Calculated properties

Task: estimate the optB88-vdW result for Sn2Ge3Si3 [Cm] (remark: doubtful: it includes the strain energy of another functional's geometry).
Answer: mixing energy relative to Ge5Si3 and Sn5Si3 in the Cm structure 12.08 meV atom⁻¹